formula  space group  system  experiment  method  calculated smallest direct gap [eV]
InAlP2  R3m  +1% biaxial strain in the (11-20) plane  Al0.5In0.5P (alloy, F-43m): smallest direct gap = 2.61 eV (film, 6e+17 carriers per cm³, p-type cladding layer in laser structure, photoreflectance)  HSE06  2.089
Ba3PtO4  I4/mmm  -  -  HSE06  3.024